Calculated properties

Compound; Case; Theory; Remark; Result
dissociation AlH(Me-amd)* → AlH* + Me-amd* on the Al/Ni-terminated NiAl(110) surface; Me-amd: N,N'-dimethylacetamidinate; RPBE//rev-vdW-DF2; the saddle has no imaginary mode on a rigid slab; forward activation barrier from the adsorbed reactant 2.33 eV
gas-phase reaction CoCp(CO) + Si(CH3)(OSiH3)3 → Co(Si(OSiH3)3)(CH3)Cp(CO); "second reactant: a molecular model of a methyl; surface modeled: a low-k organosilicate"; ωB97X-D3(BJ); -; "q(Co) (Hirshfeld, reactant 1) 0.15 e; internuclear distance of the reacting Si–C bond in the second reactant 1.84 angstrom; MBO(Si–C) for the reacting bond in the second reactant 1.22; Hirshfeld charge of the reacting Si atom in the second reactant 0.57 e"
C16 Zr₂Rh; at the r2SCAN equilibrium geometry; HSE06 hybrid DFT; the lattice has imaginary phonons at 295 K in one or more functionals; "areal ballistic conductance for transport normal to the (001) plane 0.576 ×10¹⁵ S/m²; areal ballistic conductance for transport normal to the (100) plane 0.689 ×10¹⁵ S/m²; areal ballistic conductance for transport normal to the (110) plane 0.666 ×10¹⁵ S/m²; areal ballistic conductance for transport normal to the (101) plane 0.645 ×10¹⁵ S/m²; areal ballistic conductance for transport normal to the (111) plane 0.666 ×10¹⁵ S/m²"
vapor-phase elimination of atomic O from YOCl to give YCl; -; r2SCAN-D4//ωB97X-D3(BJ); not checked against measurements; BDE(0 K) 7.13 eV
Cl/Si(001)-(2×1); "reaction Ge2H6(g) + Cl* → GeH3* + GeH3Cl(g) (exchange with a surface group; the two bonds swap partners) at a surface Si atom, in-plane supercell area 2.36 nm²"; rev-vdW-DF2//r2SCAN+rVV10; "not checked against measurements; other bonds change too; the product isn't quite the equation's"; reverse barrier from the adsorbed products 0.59 eV
lone Mo adatom on the Al-alloyed Ta(110) surface, with Al in 25% of top-layer sites; -; transition-state theory on RPBE with r2SCAN+rVV10's prefactor; "not checked against measurements; the added element's arrangement is assumed; the prefactor is assumed, and may be tenfold off"; "rate constant k_ex(25 °C) per path for exchange with a surface atom 5e-12 s⁻¹; rate constant k_ex(100 °C) per path for exchange with a surface atom 3.5e-07 s⁻¹; rate constant k_ex(250 °C) per path for exchange with a surface atom 0.12 s⁻¹; rate constant k_ex(400 °C) per path for exchange with a surface atom 140 s⁻¹"
gaseous SeI; name: selenium monoiodide; CCSD(T)//ωB97X-D3(BJ); not checked against measurements; "vertical IE 8.76 eV; adiabatic ionisation potential (AIP) 8.77 eV; electron affinity E(optimized neutral) − E(optimized anion) 2.47 eV"
(110)-oriented twin boundary within monoclinic HfO₂; -; r2SCAN meta-GGA; "from thin grains and few k-points, so it can be tenths of an eV off; a lower structure may exist"; theoretical Eg 4.78 eV